Computed values

* FeZn in P4/mmm, (110) slab: DFT-r2SCAN vacuum work function 4.37 eV
* TmCo2Ga3 in Cmcm, (130) slab: DFT-r2SCAN vacuum work function 4.12 eV
* Re7Ni9 in I4/mmm, (111) slab: DFT-r2SCAN vacuum work function 5.25 eV
* Zr6N in P-31m, (10-10) slab: DFT-r2SCAN vacuum work function 3.09 eV
* inverse Heusler Fe2CoGa, (210) slab: DFT-r2SCAN vacuum work function 4.33 eV
* HgPo (mercury polonide) in Fm-3m, (331) slab: DFT-r2SCAN vacuum work function 4.89 eV
* Hf5ZnSb3 in P6_3/mcm, (0001) slab: DFT-r2SCAN vacuum work function 3.46 eV
* Nd2Rh3Al9 in Cmcm, (010) surface: DFT-r2SCAN vacuum work function 3.41 eV